Mo(C6H6)2 adsorbed on a full inhibitor layer of bis(dimethylamino)dimethylsilane (bound by SiMe2(NMe2)2 + H* → SiC4H12N* + C2H7N; 2.1 per nm²) on a-SiO2 (4.1 OH/nm²) (A = 1.45 nm² per cell) was studied in transition-state theory on ωB97M-V//r²SCAN+rVV10 (remark: not checked against measurements; a structure isn't fully relaxed; one patch of a glass that a learned potential made; the slab has a lower form; with estimated vibrations), where its Arrhenius activation energy of molecular desorption at 250 °C equals 0.71 eV, its log10 of the molecular desorption rate constant in s⁻¹ at 150 °C equals 7.9, its log10 of the molecular desorption rate constant in s⁻¹ at 250 °C equals 9.6 and its log10 of the molecular desorption rate constant in s⁻¹ at 350 °C equals 10.7.